Calculated properties

HSE06-D3(BJ)//r²SCAN+rVV10 run on Si(100)-(2×1) with a monolayer of hydrogen (one H on every dimerized Si), reaction Si-H* + ZrCl4 → Si-Cl* + ZrHCl3 (ligand's swap with surface hydrogen), cell area 1.18 nm² (remark: not checked against measurements) finished: ΔE_ads of the pre-reaction complex (negative when bound) = -0.68 eV, energy of the separated products relative to the separated reactants = 1.13 eV, ΔE (separated reactants → adsorbed products, before desorption) = 0.18 eV, ΔE_des (gaseous product) = 0.95 eV
ωB97M-V//r²SCAN+rVV10 run on α-cristobalite SiO2(101) with 4.9 ≡Si-OH per nm² (one OH per surface Si bearing it), etch step (*O)SiF3 + H2O(g) → *OH + SiF3(OH)(g) (H2O breaking the last Si-O back bond; once the site has reacted with 2 HF), 1.63 nm² supercell (remark: not checked against measurements) finished: ΔE_ads before reaction (negative if bound) = -0.63 eV, net reaction energy including product desorption, relative to the separated reactants = 0.21 eV, reaction energy before product desorption, relative to the separated reactants = -0.27 eV, E_des(product) = 0.47 eV
ωB97M-V//r²SCAN+rVV10 run on Si(001) surface with a 2×1 surface unit cell and H termination, reaction SnH4(g) + H* → SnH3* + H2(g) (exchange with a surface group; the two bonds swap partners) at a surface Ge atom next to Si, 2.36 nm² supercell (remark: not checked against measurements) finished: adsorption energy of the reactant before it reacts (negative values mean binding) = -0.31 eV, overall reaction energy, from separated reactants to separated products = -0.61 eV, reaction energy ΔE, separated reactants → adsorbed products (before desorption) = -0.70 eV, energy required to desorb the gaseous product = 0.09 eV
RPBE//r²SCAN+rVV10 run on β-Si3N4(0001), surface coverage 6.0 NH2 nm⁻² and 6.0 NH nm⁻², reaction N-WF5* + NH3 → N-WF4(NH2)* + HF (co-reactant's ligand exchange; following N-H* + WF6 → N-WF5* + HF; the grafted W is bonded to one N of the surface; one surface proton has also moved), 1.50 nm² supercell (remark: not checked against measurements) finished: adsorption energy of the reactant before it reacts (negative values mean binding) = 0.07 eV, overall reaction energy, from separated reactants to separated products = 0.85 eV, overall reaction energy at the best site found, separated reactants to separated products = 0.95 eV, reaction energy ΔE, separated reactants → adsorbed products (before desorption) = 0.63 eV, energy required to desorb the gaseous product = 0.21 eV